DFT results

crystal; space group; case; functional; IP [eV]
CuV(PO4)2; P21/m, #11; (010) surface; r2SCAN+U; 7.65
InSb2Se3; P-3m1, #164; (0001) surface; r2SCAN+rVV10; 5.35
Zn3TeS2; Cc, #9; (010) surface; r²SCAN; 5.86
rock-salt YN; Fm-3m; (100) surface; r²SCAN; 3.33
LaRhTeO6; P-31c; (10-12) surface; r²SCAN; 5.05
defect chalcopyrite CdAl2S4; I-4, #82; (100) surface; r²SCAN; 6.63
Sc3MoN4; P2/c, #13; (10-1) surface; r²SCAN; 2.81
AgAuS2; C2/m, #12; (100) surface; r²SCAN; 6.02
Au2S; Pn-3m, #224; (110) surface; r²SCAN; 5.94
ScAlF6; Fm-3m, #225; (100) surface; r²SCAN; 10.34
orthorhombic Sc2Mo3O12; -; (100) surface; r²SCAN; 8.46
CuCdAlTe3; I-42d, #122; (110) surface; r²SCAN; 5.13